Formula	Symmetry	Case	Method	Remark	Result
PdNb	-	(101) film, roughly 9 Å in thickness, a {111} face of the cubic parent, outermost niobium substituted with tantalum	SCAN+rVV10	-	workfunction 4.91 eV
GaPd4Y5	P4/mmm	-	DFT (PBEsol)	-	cell volume per atom 21.0 Å³ per atom
NbScMg2O6	R3	phosphorus atom occupying an oxygen lattice site (site 1 of 2), 1 out of 24	HSE06 hybrid DFT	-	calculated largest gap near E_F 1.900 eV; calculated occupied-unoccupied gap 1.900 eV; net spin magnetic moment per cell 1 μ_B; largest local magnetic moment (spin contribution) 0.441 μ_B
YSeF	P4/nmm	O substituting for F, 1 in 16	HSE06 hybrid DFT	doubtful: it includes the strain energy of another functional's geometry	substitution energy E_sub 2.00 eV
Ni3Ti3Ge2Si	P-62m	(10-10) surface, slab thickness = 10.7 Å	r2SCAN meta-GGA	-	DOS near E_F (about ±0.2 eV) 0.794 states/eV per atom
PdNi2Se2	C2/m	Al substituting for Ni, 1 in 16	DFT (PBEsol)	-	substitution energy E_sub -0.84 eV
SnNiSb2	P3m1	-	r2SCAN meta-GGA	-	calculated E_g 0.00 eV
VTlCs2Se4	I-42m	(100) surface, slab thickness = 8.4 Å	HISS	-	ionization potential (IP) 6.03 eV
yttrium monoaluminate	Pnma	palladium atom occupying an aluminum lattice site, 1 out of 8	HSE06 hybrid DFT	-	calculated largest gap near E_F 2.864 eV; calculated occupied-unoccupied gap 2.458 eV; net spin magnetic moment per cell 1 μ_B; largest local magnetic moment (spin contribution) 0.614 μ_B
Al5Ga5CdO16	Cm	germanium atom occupying a gallium lattice site (site 3 of 4), 1 out of 5	HISS	doubtful: the moment doesn't fit the electron count, so bands are partly filled on this k-mesh	calculated largest gap near E_F 2.627 eV; calculated occupied-unoccupied gap 0.000 eV; net spin magnetic moment per cell 0.500 μ_B; largest local magnetic moment (spin contribution) 0.136 μ_B
GaB4P5	Imm2	neutral interstitial fluorine atom, 30-atom supercell, elemental reference states	DFT-LDA	doubtful: it includes the strain energy of another functional's geometry	ΔE_f -0.08 eV
Al2Fe3Si3	P-1	selenium atom occupying a silicon lattice site (11-fold site), 1 out of 12	PET-OMat-S (machine-learned potential)	-	substitution energy E_sub 1.94 eV
PtSeTe	C2/m	-	r2SCAN+D3(BJ)	-	DOS near E_F (about ±0.4 eV) 0.320 states/eV per atom
ZrInSn	Cmcm	neutral Zr vacancy, 36-atom cell, from the pure elements	r2SCAN meta-GGA	-	ΔE_f 2.02 eV
Sc5Y3C2N2S4	Cm	-	OFR2	doubtful: it includes the strain energy of another functional's geometry	ΔH_f -1.80 eV atom⁻¹
Ni4CoFeS8	I-4m2	bismuth atom occupying a sulfur lattice site (next to 1 Co and 3 Ni), 1 out of 16	r2SCAN meta-GGA	-	lattice parameter a 6.660 Å; c 9.428 Å; mean dopant-site bond length (CN = 4) 2.552 Å; per-atom volume change ΔV/V_0 3.026 %